Task: estimate the rigid-ion Morse (force field) result for Ruddlesden-Popper barium orthostannate ((001) plane strained biaxially by +3%).
Answer: energy relative to the unstrained cell 17.61 meV/atom and mean in-plane stress, positive in tension 5.362 GPa

Task: estimate the PET-OMat-S (machine-learned potential) result for Ag1 Lu1 Se2 (P2$_1$2$_1$2$_1$, orthorhombic) (under uniaxial strain of +2.4% in the [100] direction, other dimensions fixed).
Answer: energy relative to the unstrained cell 3.123 meV/atom and uniaxial stress, positive in tension 1.676 GPa

Q: What does DFT-r2SCAN give for GaP (gallium phosphide) (R$\bar{3}$m, rhombohedral) ((0001) plane strained biaxially by -1.5%)?
A: The energy relative to the unstrained cell is 5.967 meV/atom and the mean in-plane stress, positive in tension is -3.125 GPa.

Task: estimate the rev-vdW-DF2 result for Si5C4Ge (R3m) (remark: doubtful).
Answer: density of states within about 0.2 eV of the Fermi level 0.194 states/eV per atom